r2SCAN run on PdCo2Sn4 [C2/m] finished: energy of formation = -0.09 eV per atom